amorphous solid Ir₅₀Ta₅₀, melt-quenched
functional: GGA-PBEsol
remark: a learned potential made the glass
typical nearest Ir–Ir distance: 2.68 Å
typical nearest-neighbour distance from Ir to Ta: 2.57 Å
typical nearest Ta–Ta distance: 2.88 Å

Al₃Sc (space group Pm3̄m, No. 221), iridium atoms randomly occupying aluminum lattice sites, 2.9 per 100 lattice sites, or 4% of the Al sites
functional: GGA-PBEsol
typical nearest-neighbour Ir–Ir separation: 5.18 Å
typical nearest-neighbor distance from Ir to Sc: 2.90 Å
typical nearest-neighbor distance from Ir to Al: 2.72 Å
typical nearest-neighbour Sc–Sc separation: 4.03 Å
typical nearest-neighbor distance from Sc to Al: 2.86 Å
typical nearest-neighbour Al–Al separation: 2.85 Å

amorphous solid Ir₂₄Ta₃₆N₄₀, melt-quenched
functional: GGA-PBEsol
remark: its elements have begun to separate, so it may depend on the cell's size; a learned potential made the glass
typical nearest Ir–Ir distance: 2.60 Å
typical nearest-neighbour distance from Ir to Ta: 2.60 Å
typical nearest-neighbour distance from Ir to N: 2.59 Å
typical nearest Ta–Ta distance: 3.02 Å
typical nearest-neighbour distance from Ta to N: 2.01 Å
typical nearest N–N distance: 2.65 Å